Calculated properties

When V6SnSb [Pm-3] is calculated with DFT (r2SCAN), the interband ε2 (0.5 eV) is 59, the interband ε2 (0.75 eV) is 44, the interband ε2 (1 eV) is 39, the interband ε2 (1.25 eV) is 45, the interband ε2 (1.5 eV) is 38 and the interband ε2 (2 eV) is 30. We ran DFT (r2SCAN) on tetragonal Ta2RhPt [I4/mmm] and found that its interband ε2 (0.5 eV) is 21, its interband ε2 (0.75 eV) is 14, its interband ε2 (1 eV) is 19, its interband ε2 (1.25 eV) is 21, its interband ε2 (1.5 eV) is 22 and its interband ε2 (2 eV) is 31.